DFT results

formula  functional  remark  energy relative to the NiAs-type phase [meV atom⁻¹]
sphalerite-type cadmium(II) selenide  rSCAN  doubtful: it includes the strain energy of another functional's geometry  -144.3